Simulation summary

## diamond cubic Si, substitutional C neighboring the Co interstitial (C_Si–Coᵢ), charge 0, spin 1/2, about C2v symmetry, nucleus: Si with 4 Si at 2.36 to 2.44 Å, 4.7 Å from the atom with the most spin, mean of 2 alike
r²SCAN on HSE06 geometries results
net spin on the atom (in its Voronoi cell): -0.002 electrons

## monoclinic ZrO2 (space group P21/c), interstitial O, charge -1, spin 1/2, about C1 symmetry, nucleus: O with 2 O at 2.04 to 2.32 Å and 3 Zr at 2.11 to 2.36 Å, part of the defect and with the most spin
r²SCAN on HSE06 geometries results
remark: this charge is never the stable one; in a test radical the isotropic part was over 25% off the all-electron value
isotropic ¹⁷O hyperfine coupling a: -87.6 MHz
axial ¹⁷O hyperfine coupling b (A∥ = a + 2b): -93.1 MHz

## Heusler Ni₂NbAl, structure optimized with r2SCAN
GGA-PBEsol results
remark: the lattice has imaginary phonons at 295 K in one or more functionals
mean Fermi velocity: 3.65 ×10⁵ m/s

## low-density amorphous structure of InGaZnO₄ at 5.53 grams per cubic centimetre, O atom (bonded to 1 In, 2 Ga and 1 Zn; 3.73 Å from the defect) at an O vacancy (charge 0; the missing O was bonded to 1 In and 2 Ga; nearest metals Ga at 1.6 Å, In at 1.7 Å, Ga at 2.5 Å, Zn at 3.0 Å and Ga at 3.5 Å)
LAK on r²SCAN geometries results
remark: such values missed their lab check; a learned potential made the glass
quadrupole coupling C_Q of ¹⁷O: 1.87 MHz

## CCHCHCCHCHC/Rh(211)
optB88-vdW//rev-vdW-DF2 results
remark: the same calculation in rev-vdW-DF2 missed its lab check
formation energy (against CH4(g) and H2(g)): 6.10 eV

## bare Mo(110), N atom (bonded to 2 H and C, and to Mo of the surface) of intact adsorbed BuNH2, coverage 0.89 per nm²
PBEsol ΔSCF on r²SCAN+rVV10 geometries results
remark: its lab check passed, but had no case like this
core-level N 1s binding energy (from the Fermi level, calibrated to one measured line): 399.97 eV

## bare Co(0001), reaction Ru(tmm)(CO)3 → C7H5O3Ru* + H* (by C-H scission; Ru(tmm)(CO)3 = tricarbonyl(trimethylenemethane)ruthenium) at a full inhibitor layer of aniline (bound by aniline → C6H6N* + ½ H2; 2.0 per nm²), less one molecule per cell,, 1.47 nm² cell
optB88-vdW//r²SCAN+rVV10 results
remark: not checked against measurements; other bonds change too; the inhibitors move aside, over an unknown barrier
reaction energy (from the separated reactants to the adsorbed products): -3.14 eV

## Ru(chd) adsorbed on Ru(0001) precovered with 7.5 CO per nm², 1.59 nm² cell, chd: 1,3-cyclohexadiene
optB88-vdW//rev-vdW-DF2 results
remark: the same calculation in rev-vdW-DF2 missed its lab check on clean surfaces
formation energy (against Ru(s), CH4(g) and H2(g)): 5.71 eV